Within SevenNet-l3i5 (machine-learned potential), YZrZn2 (Fm-3m) (remark: without LO-TO splitting) is found to have a maximum zone-center phonon frequency (no LO-TO splitting) of 168 cm-1. Within rVV10, Ta2MoSe4Te2 (#156) is found to have a ΔHf of -0.5 eV per atom. Within DFT (PBEsol), NbCuZn (#187) is found to have a density of states N(E) averaged over approximately EF ± 0.2 eV of 0.631 states/eV per atom, a ⟨vF⟩ of 3.365 10⁵ m/s, a G_VRH of 72.03 GPa, a VRH Young's modulus of 188.2 GPa, a stiffness matrix element C11 of 290.9 GPa and a stiffness matrix element C12 of 104.1 GPa. beta-arsenic telluride (-1.5% uniaxial strain along [0001]) was studied in rVV10, where its lowest zone-centre optic mode frequency (negative when imaginary) equals -50.53 cm-1. Within DFT (PBEsol), CaMgS2 (Cmcm) is found to have a me* of 0.56 m0. Within vdW-DF-cx, SnGe4 (#74) (+2.4% biaxial strain in the (100) plane) is found to have a density of states N(E) averaged over approximately EF ± 0.2 eV of 0.077 states/eV per atom. LaAlIn2O6 (#148) was studied in DFT (PBEsol), where its me* equals 0.38 m0. Within DFT (r2SCAN), tribarium diantimonide (#164) (on the lattice of Ba3Bi2) is found to have a ⟨dNN⟩ of 3.588 Å and a ⟨d⟩ from the Sb site to its 8 NNs of 3.699 Å. Within PET-MAD-S 1.6 (machine-learned potential), V4Pd (#139) is found to have a stiffness matrix element C44 of 45.04 GPa and a Poisson's ratio νH in the Hill approximation of 0.370. Within DFT (r2SCAN), In2Ga2TiN5 (#160) (on the lattice of In2Ga2AlN5) is found to have a magnetic moment per atom of 0.1 μB per atom. Within PBEsol+DMFT, MgV2O6 (C2/m) (-2.4% biaxial strain in the (010) plane) is found to have a max. long-lived d moment (PM state) of 0.000 μ_B and a maximum instantaneous local moment of a d shell of 1.462 μ_B. Within MACE-MPA-0+D3(BJ) (machine-learned potential), MgCd2ZnTe4 (#8) is found to have a ΔHf of -0.5 eV per atom.